First-principles data

Compound; System; Functional; Remark; Log10 of the forward rate constant in s⁻¹ (200 °C); Log10 of the forward rate constant in s⁻¹ (300 °C); Log10 of the forward rate constant in s⁻¹ (400 °C); Log10 of the reaction probability per collision from the gas (300 °C, if the layer doesn't block it)
reaction Ru(CH2CHCHCH2)(PhEt)* → Ru(cyclo[C(CHCH3)CHCHCHCHCH])(CH2CHCHCH2)* + H* on Ru(0001) precovered with 1.3 PhEt per nm²; 1.59 nm² cell, PhEt: ethylbenzene; harmonic transition-state theory on r2SCAN+rVV10//rev-vdW-DF2; "the same calculation in rev-vdW-DF2 missed its lab check on clean surfaces' barriers; may be too fast, as any rise to the separated fragments isn't counted"; 9.8; 10.3; 10.7; 0.0